DFT results

transfer of one H atom from adsorbed cyclo[C(CH2CH3)CH2CH2CH2CH] to the surface, giving cyclo[C(CH2CH3)CH2CH2CHCH]*, on the aluminum-terminated (100) facet of RuAl was studied in harmonic transition-state theory on RPBE//rev-vdW-DF2 (remark: the reactant is unbound in this method, so this means little), where its log10(k_f/s⁻¹) at 200 °C equals 4.3, its log10(k_f/s⁻¹) at 300 °C equals 5.8 and its log10(k_f/s⁻¹) at 400 °C equals 7.0.
Within r²SCAN-D4//ωB97X-D3(BJ), the gas-phase ion-pair formation e⁻ + Co(CO)(NO)(NCMe) → Co(CO)(NO)⁻ + MeCN⁺ + e⁻ (NCMe: acetonitrile) (remark: not checked against measurements) is found to have a thermodynamic threshold energy at 0 K of 11.53 eV.